DFT results

the AlF/Ir(111) adsorption system was studied in r²SCAN+rVV10//rev-vdW-DF2 (remark: the same calculation in rev-vdW-DF2 missed its lab check on binding energies), where its Gibbs free energy change on adsorption (harmonic) at 200 °C and 10 Pa equals -2.83 eV, its Gibbs free energy change on adsorption (harmonic) at 300 °C and 10 Pa equals -2.60 eV and its Gibbs free energy change on adsorption (harmonic) at 400 °C and 10 Pa equals -2.36 eV.

Within rev-vdW-DF2, N(CH₃)₃/Al₃Ta(110) (Al-terminated) (remark: this method missed its lab check on binding energies) is found to have a Gibbs free energy change on adsorption (harmonic) at 200 °C and 10 Pa of 0.20 eV, a Gibbs free energy change on adsorption (harmonic) at 300 °C and 10 Pa of 0.45 eV and a Gibbs free energy change on adsorption (harmonic) at 400 °C and 10 Pa of 0.69 eV.

Al(CH₃CH(CH₂)CH₃)2Cp adsorbed on the Al/Ir-terminated IrAl(110) surface was studied in rev-vdW-DF2 (remark: this method missed its lab check on binding energies), where its Gibbs free energy change on adsorption (harmonic) at 200 °C and 10 Pa equals -1.60 eV, its Gibbs free energy change on adsorption (harmonic) at 300 °C and 10 Pa equals -1.24 eV and its Gibbs free energy change on adsorption (harmonic) at 400 °C and 10 Pa equals -0.89 eV.

CH2NH adsorbed on Mo(111) was studied in rev-vdW-DF2 (remark: this method missed its lab check on binding energies), where its Gibbs free energy change on adsorption (harmonic) at 200 °C and 10 Pa equals -1.09 eV, its Gibbs free energy change on adsorption (harmonic) at 300 °C and 10 Pa equals -0.83 eV and its Gibbs free energy change on adsorption (harmonic) at 400 °C and 10 Pa equals -0.57 eV.

SiF₃N(CH₃)₂ on the Si-terminated PtSi(011) surface (axes b < a < c) was studied in optB88-vdW//rev-vdW-DF2 (remark: the same calculation in rev-vdW-DF2 missed its lab check on binding energies), where its Gibbs free energy change on adsorption (harmonic) at 200 °C and 10 Pa equals 0.55 eV, its Gibbs free energy change on adsorption (harmonic) at 300 °C and 10 Pa equals 0.83 eV and its Gibbs free energy change on adsorption (harmonic) at 400 °C and 10 Pa equals 1.11 eV.

Within rev-vdW-DF2, CH3 adsorbed on Si-terminated HfSi(210) (axes b < c < a) (remark: this method missed its lab check on binding energies) is found to have a Gibbs free energy change on adsorption (harmonic) at 200 °C and 10 Pa of -0.70 eV, a Gibbs free energy change on adsorption (harmonic) at 300 °C and 10 Pa of -0.45 eV and a Gibbs free energy change on adsorption (harmonic) at 400 °C and 10 Pa of -0.20 eV.

Within rev-vdW-DF2, CF₂CCHCCF adsorbate on the aluminum-terminated (001) face of θ-CuAl₂ (remark: this method missed its lab check on binding energies) is found to have a Gibbs free energy change on adsorption (harmonic) at 200 °C and 10 Pa of -2.97 eV, a Gibbs free energy change on adsorption (harmonic) at 300 °C and 10 Pa of -2.64 eV and a Gibbs free energy change on adsorption (harmonic) at 400 °C and 10 Pa of -2.32 eV.

Within optB88-vdW//rev-vdW-DF2, SiHI3 adsorbed on Ni-terminated δ-Ni2Si(100) (axes b < a < c) (remark: the same calculation in rev-vdW-DF2 missed its lab check on binding energies; some starts fell apart, so it may be short-lived) is found to have a Gibbs free energy change on adsorption (harmonic) at 200 °C and 10 Pa of -1.02 eV, a Gibbs free energy change on adsorption (harmonic) at 300 °C and 10 Pa of -0.75 eV and a Gibbs free energy change on adsorption (harmonic) at 400 °C and 10 Pa of -0.49 eV.

AlF₃ adsorbed on RhAl(110) exposing both Al and Rh atoms was studied in RPBE//rev-vdW-DF2 (remark: the same calculation in rev-vdW-DF2 missed its lab check on binding energies), where its Gibbs free energy change on adsorption (harmonic) at 200 °C and 10 Pa equals -0.07 eV, its Gibbs free energy change on adsorption (harmonic) at 300 °C and 10 Pa equals 0.18 eV and its Gibbs free energy change on adsorption (harmonic) at 400 °C and 10 Pa equals 0.44 eV.

HCN adsorbed on CoAl(110) exposing both Al and Co atoms was studied in RPBE//rev-vdW-DF2 (remark: the same calculation in rev-vdW-DF2 missed its lab check on binding energies), where its Gibbs free energy change on adsorption (harmonic) at 200 °C and 10 Pa equals -0.21 eV, its Gibbs free energy change on adsorption (harmonic) at 300 °C and 10 Pa equals 0.05 eV and its Gibbs free energy change on adsorption (harmonic) at 400 °C and 10 Pa equals 0.30 eV.

CH₃NC(CH₃)NCH₂ adsorbed on Al₃Sc(111) exposing both Al and Sc atoms was studied in r²SCAN+rVV10//rev-vdW-DF2 (remark: the same calculation in rev-vdW-DF2 missed its lab check on binding energies), where its Gibbs free energy change on adsorption (harmonic) at 200 °C and 10 Pa equals -1.86 eV, its Gibbs free energy change on adsorption (harmonic) at 300 °C and 10 Pa equals -1.57 eV and its Gibbs free energy change on adsorption (harmonic) at 400 °C and 10 Pa equals -1.27 eV.

MoOI/t-MoSi₂(112) (Si-terminated) was studied in optB88-vdW//rev-vdW-DF2 (remark: the same calculation in rev-vdW-DF2 missed its lab check on binding energies), where its Gibbs free energy change on adsorption (harmonic) at 200 °C and 10 Pa equals -4.28 eV, its Gibbs free energy change on adsorption (harmonic) at 300 °C and 10 Pa equals -3.97 eV and its Gibbs free energy change on adsorption (harmonic) at 400 °C and 10 Pa equals -3.67 eV.